Formula & Space group & System & Functional & Remark & Result \\
\hline
CdZn$_3$Se$_3$Te & #44 & - & r²SCAN & - & calculated band-gap energy 1.01 eV \\
RaPbTeO$_6$ & #149 & (11$\bar{2}$0) facet, 11.0-Å-thick slab & HSE & - & EA 4.76 eV \\
MnCoZn$_2$ & #139 & (100) facet, 5.5-Å-thick slab & GGA-PBEsol & - & total magnetic moment per atom 1.10 μ_B/atom \\
CrPd$_2$O$_6$ & #12 & ultrathin sheet, 3L & HSE & - & highest spin magnetic moment among all atomic sites 1.849 μ_B \\
MgNbGa$_2$ & #123 & Cd-for-Mg substitution, site fraction 1/8 & r²SCAN & - & lattice parameter along the a axis 4.124 Å; unit-cell edge length c 3.889 Å; average distance from the dopant site to its 12 nearest neighbors 2.890 Å; volume change per atom 0.487 % \\
WMo$_2$Se$_4$Te$_2$ & #8 & - & r2SCAN+D3(BJ) & - & cell volume per atom 22.2 Å3/atom \\
RhSnTe & #14 & (110) facet, 8.8-Å-thick slab & GGA-PBEsol & - & calculated band-gap energy 0.00 eV \\
YOs2Si2 & I4/mmm & - & HSE & doubtful: it includes the strain energy of another functional's geometry & enthalpy of formation -0.83 eV atom⁻¹ \\
Pt$_8$PdAl$_2$ & #12 & (001) facet, 11.9-Å-thick slab & GGA-PBEsol & - & work function 4.99 eV \\
CuBiO$_3$ & - & (100) surface slab, thickness ≈ 10 Å, indices referred to the ordered cell, Sb substituted for the outermost Bi & HSE & - & density of electronic states g(E) within roughly 0.2 eV on either side of the Fermi level 0.191 states/eV per atom \\
Hf2Zr2Al3 & P6/mmm & - & GGA-PBEsol & - & density of electronic states g(E) within roughly 0.4 eV on either side of the Fermi level 0.582 states/eV per atom \\
Pd$_5$Ag$_2$Te & #107 & neutral Te vacancy, 32 atoms per supercell, pure elements as reference & HSE & doubtful: it includes the strain energy of another functional's geometry & formation energy E$_f$ 3.43 eV \\
CdHgSTe & P3m1 & neutral Cd-on-Te antisite (site 3 of 3), 36-atom cell & PBEsol+D3(BJ) & - & net spin magnetisation per cell 0.000 μ_B; highest spin magnetic moment among all atomic sites 0.000 μ_B \\
Cd$_4$SeTe$_3$ & #38 & - & Stillinger-Weber (force field) & - & Voigt–Reuss–Hill shear modulus 21.98 GPa; aggregate Young's modulus Y (VRH) 56.73 GPa; polycrystalline Poisson's ratio ν (Hill average) 0.290; polycrystalline longitudinal sound velocity 3.566 km/s; v$_t$ (polycrystal) 1.938 km/s; Debye temperature (elastic) 202.1 K \\
Cu3In & Immm & - & HSEsol & - & density of electronic states g(E) within roughly 0.4 eV on either side of the Fermi level 0.213 states/eV per atom \\
K$_2$VBr$_6$ & #225 & (111) facet, 17.6-Å-thick slab & BEEF-vdW & - & density of electronic states g(E) within roughly 0.2 eV on either side of the Fermi level 0.618 states/eV per atom; spin polarization P close to the Fermi level 99.99 %; highest spin magnetic moment among all atomic sites 1.116 μ_B \\
Ni$_4$Zn & #87 & (110) facet, 7.8-Å-thick slab & r²SCAN & doubtful & surface formation energy 2.64 J/m2 \\
SnPtS3Se & Cm & neutral Sn-on-Pt antisite, 36-atom cell & DD-RSH-CAM & - & calculated widest band gap in the vicinity of the Fermi level 1.481 eV; calculated ε(lowest unoccupied) − ε(highest occupied) 1.481 eV \\
TaPd & #129 & Ca-for-Ta substitution, site fraction 1/16 & GGA-PBEsol & - & density of electronic states g(E) within roughly 0.4 eV on either side of the Fermi level 0.502 states/eV per atom \\
ScInF4 & P-1 & Ga substituting for Sc, 1 in 6 & LDA & - & calculated widest band gap in the vicinity of the Fermi level 2.796 eV; calculated ε(lowest unoccupied) − ε(highest occupied) 2.796 eV \\
V$_4$ZnC$_2$S & #187 & - & PBEsol+DMFT & - & largest long-lived d-shell local moment in the paramagnetic state 0.176 μ_B; largest unscreened (instantaneous) d-shell local moment 1.811 μ_B \\
Ru$_2$Co$_3$NiAl$_6$ & #47 & neutral C at an interstitial site, supercell size: 24 atoms & PBEsol+DMFT & - & largest long-lived d-shell local moment in the paramagnetic state 0.246 μ_B; largest unscreened (instantaneous) d-shell local moment 1.401 μ_B \\
La3N2S & P-3m1 & neutral C interstitial, 24-atom cell, from the pure elements & LDA & doubtful: it includes the strain energy of another functional's geometry & formation energy E$_f$ 1.14 eV \\
Mg$_2$Zr$_2$Zn & #139 & - & GGA-PBEsol & - & enthalpy of formation -0.10 eV atom⁻¹ \\
CsCuF3 & P4/mbm & - & HSE & - & cell volume per atom 17.1 Å3/atom \\
Ta$_2$SnSe$_4$ & #44 & (100) facet, 3.4-Å-thick slab & r²SCAN & - & surface formation energy 0.79 J/m2 \\
Ag$_2$Cu$_3$Al$_2$ & #12 & - & vdW-DF2 & - & density of electronic states g(E) within roughly 0.2 eV on either side of the Fermi level 0.263 states/eV per atom \\
TiNb3MoNi & I4/mmm & - & HSEsol & - & density of electronic states g(E) within roughly 0.4 eV on either side of the Fermi level 0.683 states/eV per atom \\
Al3InNPAs2 & Pmm2 & - & r²SCAN & - & D$_{calc}$ 4.070 g/cm³; average distance from each atom to its closest neighbor 2.189 Å; lattice parameter along the a axis 3.886 Å; cell length b 7.614 Å; unit-cell edge length c 5.385 Å; average In nearest-neighbor distance 2.294 Å \\
Au$_5$Sn & #155 & Fe-for-Au substitution (next to 9 Au and 3 Sn), site fraction 1/20 & HSE & - & density of electronic states g(E) within roughly 0.4 eV on either side of the Fermi level 0.225 states/eV per atom; spin polarization P close to the Fermi level -14.12 %; net spin magnetisation per cell 3.834 μ_B; highest spin magnetic moment among all atomic sites 3.634 μ_B \\
Ba$_3$CaSn$_2$O$_9$ & #164 & neutral Ba vacancy (site 1 of 2), 30 atoms per supercell, pure elements as reference & r²SCAN & - & formation energy E$_f$ 10.47 eV \\
ZrF$_4$ & #14 & (001) facet, 15.3-Å-thick slab & sX-LDA & - & E$_{vac}$ − E$_{VBM}$ 12.43 eV \\